First-principles data

| crystal | space group | method | remark | average volume per atom [Å3/atom] |
|---|---|---|---|---|
| Sc3InGa2Al4N10 | C2 | DFT (PBEsol) | doubtful: it relaxed to a cell whose proportions differ from the given one's by over 8% | 12 |